DFT results

With RPBE//r2SCAN+rVV10, we obtain for the reaction P (second layer) + Si (top layer) → P (top layer) + Si (second layer) (direct exchange between the top two layers; the two bonded atoms swap places directly, with no adatom or vacancy to help) on clean Si(001)-2×1 at an in-plane strain of +3.0% (2.51 nm² cell) (remark: not checked against measurements; a bare dimer is flat rather than buckled in some state; its electronic state is in doubt; on this stretched face a flat dimer may be lower) an E_rxn of -0.46 eV.

Calculations on the reaction Rh(CH2CHCCH2)(Cp)* → Rh(Cp)* + CH2CHCCH2* on Rh(111) with RPBE//rev-vdW-DF2 (remark: this method puts whole depositions too far uphill) yield an energy change of the surface reaction, each species adsorbed on its own of -0.19 eV.

Calculations on the reaction OH* + benzotriazole → C6H4N3* + H2O on amorphous SiO2 surface with an OH density of 4.1 nm⁻² (1.45 nm² cell) with HSE06-D3(BJ)//r2SCAN+rVV10 (remark: not checked against measurements; one patch of a glass that a learned potential made; the slab has a lower form) yield a ΔE_r for forming the adsorbed products from the non-interacting reactants of -0.47 eV, a net reaction energy with reactants and products at infinite separation of 0.10 eV and an energy required to desorb the gaseous product of 0.57 eV.

With r2SCAN+rVV10//rev-vdW-DF2, we obtain for the splitting of cyclo[CH(SiI3)CHCHCHCH] into cyclo[CH(SiI2)CHCHCHCH] and atomic iodine on silicon-terminated tetragonal MoSi2(112) (all species adsorbed) (remark: not checked against measurements; the surface itself rearranges) an energy change of the surface reaction, each species adsorbed on its own of -1.44 eV.

With RPBE//rev-vdW-DF2, we obtain for the surface reaction Mo(PF3)2_ads → Mo(PF3)_ads + PF3_ads on Mo3Si(110), Si termination (remark: this method puts whole depositions too far uphill) an energy change of the surface reaction, each species adsorbed on its own of -0.04 eV.

Calculations on the reaction Cl* + H* → HCl(g) (recombinative desorption; both atoms leave one Si atom) with both atoms from the first of two neighbouring top atoms that aren't dimerised (SiH-Cl and SiH-H) on otherwise H-covered Ge(001)-2×1, with its top layer of Si (2.56 nm² cell) with rev-vdW-DF2//r2SCAN+rVV10 (remark: not checked against measurements) yield a reaction energy including product desorption of 2.24 eV, an energy of reaction to the adsorbed products (desorption not included) of 2.00 eV and an energy of desorption of the gaseous product of 0.24 eV.

With optB88-vdW//r2SCAN+rVV10, we obtain for the reaction [C4H9S]* + MoOCl4 → Cl* + [C4H9S]MoOCl3* at a full inhibitor layer of butanethiol (bound by BuSH → C4H9S* + ½ H2; 5.6 per nm²), less one molecule per cell, on pristine TiN(100) (1.78 nm² cell) (remark: not checked against measurements; in the adsorbed product the ligand only bridges to the surface; other bonds change too; the reference layer relaxed to a lower form) a ΔE_r for forming the adsorbed products from the non-interacting reactants of -1.43 eV.

Calculations on the reaction O-H* + HfCl4 → O-HfCl3* + HCl at a full inhibitor layer of butylphosphonic acid (bound by BuPO3H2 + OH* → PC4H10O3* + H2O; 5.6 per nm²), less one molecule per cell, on Cu2O(100) model of the Cu native oxide, with 5.6 bridging OH sites per nm² (1.43 nm² cell) with optB88-vdW//r2SCAN+rVV10 (remark: not checked against measurements; the reference layer relaxed to a lower form) yield a net reaction energy with reactants and products at infinite separation of 0.18 eV.

With r2SCAN+rVV10, we obtain for the etch step *MoF4 + *F → MoF5(g) (the Mo is an adatom, and takes F from the terrace) on Mo(110) with 3.6 F per nm² on its terrace (1.12 nm² cell) (remark: not checked against measurements) a ΔE_rxn before desorption of the products of 0.79 eV.

Calculations on the elementary step CH3O* + * → CH3* + O* on W(110) with optB88-vdW//rev-vdW-DF2 (remark: not checked against measurements) yield an energy change of the surface reaction, each species adsorbed on its own of -1.54 eV.

Calculations on the elementary step CH3CH2C* + * → CH3CHC* + H* on Co(0001) with optB88-vdW//rev-vdW-DF2 (remark: not checked against measurements) yield an energy change of the surface reaction, each species adsorbed on its own of 0.12 eV.

With rev-vdW-DF2, we obtain for the elementary step CHC* + * → C2* + H* on Ru(10-11) (remark: not checked against measurements) an energy change of the surface reaction, each species adsorbed on its own of 0.40 eV.

Calculations on the reaction SiF3* → SiF2* + F* on Ni-terminated δ-Ni2Si(100) (axes b < a < c) with r2SCAN+rVV10//rev-vdW-DF2 (remark: not checked against measurements) yield an energy change of the surface reaction, each species adsorbed on its own of 0.68 eV.

With rev-vdW-DF2 on r2SCAN+rVV10 geometries, we obtain for the reaction Mg-O + H2O → Mg-OH + H-O of one molecule with one Mg-O bond in a-CaMgSi2O6 (at one 2.1 Å bond picked for a low transition state, with the attacked Mg bonded to 4 O, and the leaving O to 1 Si, 1 Mg and 2 Ca at angles of 92°, 97° and 110° to the bond) (remark: the same calculation in r2SCAN+rVV10 missed its lab check on reaction energies; a learned potential made the glass; other bonds change too; the search is unsure in glasses with a metal; the molecule falls apart with next to no barrier; includes a lasting rearrangement of the glass) a Δ_rE relative to the infinitely separated molecule and glass, negative if exoergic of -0.56 eV.

Calculations on the reaction O-H* + HfCp(NMe2)3 → O-Hf(C5H5)(NMe2)2* + HNMe2 (first ligand exchange) on monoclinic HfO2(-111) ALD starting surface with 2.3 terminal hydroxyls and 2.3 bridging hydroxyls (OH) per nm² (1.31 nm² cell) with r2SCAN+rVV10 (remark: not checked against measurements; other bonds change too) yield a net reaction energy including product desorption, from separated reactants to separated products of -2.65 eV and a reaction energy ΔE, separated reactants → adsorbed products (before desorption) of -2.39 eV.

With optB88-vdW//rev-vdW-DF2, we obtain for the reaction Ta(CH3C(CH2)(CH3)N)* → Ta* + CH3C(CH2)(CH3)N* on N-terminated ε-TaN(10-11) (remark: this method puts whole depositions too far uphill) an energy change of the surface reaction, each species adsorbed on its own of 0.70 eV.